According to rev-vdW-DF2, ordered W$_{0.25}$Mo$_{0.75}$Te$_{2}$ (P$\bar{6}$m2) (-2.4% (0001) biaxial strain) has an elastic strain energy of 14.80 meV per atom and a ⟨σ$_{∥}$⟩ (tension positive) of -3.977 GPa.
According to GGA-PBEsol, Na$_{2}$CaSnO$_{4}$ (C2/m) (+1.6% (010) biaxial strain) has an elastic strain energy of 3.048 meV per atom and a ⟨σ$_{∥}$⟩ (tension positive) of 2.498 GPa.
According to GGA-PBEsol, ordered Ge$_{0.5}$Si$_{0.5}$O$_{2}$ (C222$_{1}$) (+3% biaxial (001) strain at constant perpendicular cell length) has an elastic strain energy of 3.828 meV per atom and a ⟨σ$_{∥}$⟩ (tension positive) of 1.486 GPa.
At the GGA-PBEsol level, ordered Hf$_{0.5}$Zr$_{0.5}$O$_{2}$ (Cmmm) (+3% (001) biaxial strain) shows an elastic strain energy of 23.53 meV per atom and a ⟨σ$_{∥}$⟩ (tension positive) of 9.908 GPa.
According to GGA-PBE, CePbGa$_{2}$O$_{6}$ (R32) (uniaxial strain ∥ [0001]: -2.25%) has an elastic strain energy of 4.098 meV per atom and a tension-positive uniaxial stress of -4.657 GPa.
According to PBE+D3(BJ), Sn2Ge5Si (Pm) (+3% uniaxial strain along [100]) has an elastic strain energy of 6.081 meV per atom and a tension-positive uniaxial stress of 2.611 GPa.
According to PET-OMAD-S (machine-learned potential), HfSi$_{2}$N$_{4}$ (Cc) (uniaxial strain ∥ [100]: -3.6%) has an elastic strain energy of 11.95 meV per atom and a tension-positive uniaxial stress of -9.996 GPa.
According to GFN1-xTB (tight binding), ordered Al$_{0.75}$Ga$_{0.25}$P (P$\bar{4}$3m) (+1.6% biaxial (111) strain at constant perpendicular cell length) has an elastic strain energy of 5.351 meV per atom and a ⟨σ$_{∥}$⟩ (tension positive) of 2.459 GPa.
According to Stillinger-Weber (force field), 8H-ZnS (P63mc) (-1% uniaxial strain along [0001]) has an elastic strain energy of 0.412 meV per atom and a tension-positive uniaxial stress of -0.736 GPa.
According to PBE+D3(BJ), MgZn$_{2}$O$_{3}$ (P3m1) (+0.75% (0001) biaxial strain) has an elastic strain energy of 0.953 meV per atom and a ⟨σ$_{∥}$⟩ (tension positive) of 1.816 GPa.
At the GGA-PBEsol level, ordered Sn$_{0.5}$Ge$_{0.5}$Si$_{2}$N$_{4}$ (Pm) (+3% strain along the [001] axis, no transverse cell relaxation) shows an elastic strain energy of 8.520 meV per atom and a tension-positive uniaxial stress of 8.374 GPa.
At the GFN1-xTB (tight binding) level, ordered In$_{0.25}$Ga$_{0.75}$N (Pm) (uniaxial strain ∥ [010]: +1%) shows an elastic strain energy of 0.557 meV per atom and a tension-positive uniaxial stress of 1.256 GPa.
At the SevenNet-0+D3(BJ) (machine-learned potential) level, tetradymite-type Sb$_{2}$SeTe$_{2}$ (uniaxial strain ∥ [11$\bar{2}$0]: +2.25%) shows an elastic strain energy of 1.602 meV per atom and a tension-positive uniaxial stress of 0.778 GPa.
At the MACE-MPA-0+D3(BJ) (machine-learned potential) level, WSTe (P$\bar{6}$m2) (+3.6% strain along the [11$\bar{2}$0] axis, no transverse cell relaxation) shows an elastic strain energy of 12.04 meV per atom and a tension-positive uniaxial stress of 4.944 GPa.
According to GGA-PBEsol, RbCuTiN2 (P-4m2) (-0.8% biaxial strain in the (110) plane) has an elastic strain energy of 1.366 meV per atom and a ⟨σ$_{∥}$⟩ (tension positive) of -1.555 GPa.
At the PET-OMat-S (machine-learned potential) level, Ag$_{2}$Cd (Immm) (+2.4% (001) biaxial strain) shows an elastic strain energy of 6.943 meV per atom and a ⟨σ$_{∥}$⟩ (tension positive) of 2.426 GPa.
According to EAM (force field), Al$_{3}$FeCo$_{2}$Ni$_{2}$ (I4mm) (uniaxial strain ∥ [100]: +0.8%) has an elastic strain energy of 0.352 meV per atom and a tension-positive uniaxial stress of 1.087 GPa.
At the GGA-PBEsol level, strontium aluminum tantalate (Sr$_{2}$AlTaO$_{6}$) (P4/mmm) (+1% (001) biaxial strain) shows an elastic strain energy of 2.759 meV per atom and a ⟨σ$_{∥}$⟩ (tension positive) of 3.879 GPa.
According to BLYP, B1 lithium chloride (+2% strain along the [111] axis, no transverse cell relaxation) has an elastic strain energy of 1.091 meV per atom and a tension-positive uniaxial stress of 1.190 GPa.
According to r²SCAN, ordered RuGe$_{0.75}$Si$_{0.25}$ (R3) (+1% (0001) biaxial strain) has an elastic strain energy of 3.362 meV per atom and a ⟨σ$_{∥}$⟩ (tension positive) of 3.967 GPa.
At the GGA-PBE level, SnSi4 (R-3m) (+2.4% biaxial strain in the (10-10) plane) shows an elastic strain energy of 12.65 meV per atom and a ⟨σ$_{∥}$⟩ (tension positive) of 3.481 GPa.
At the SevenNet-l3i5 (machine-learned potential) level, zirconium monosulfide (ZrS) (P4/nmm) (-2.25% biaxial (001) strain at constant perpendicular cell length) shows an elastic strain energy of 20.98 meV per atom and a ⟨σ$_{∥}$⟩ (tension positive) of -8.895 GPa.
At the rigid-ion Morse (force field) level, GeSi3O8 (C2) (+0.8% uniaxial strain along [010]) shows an elastic strain energy of 0.114 meV per atom and a tension-positive uniaxial stress of 0.312 GPa.
According to GGA-PBE, In7P3Sb4 (Imm2) (-0.5% uniaxial strain along [100]) has an elastic strain energy of 0.132 meV per atom and a tension-positive uniaxial stress of -0.279 GPa.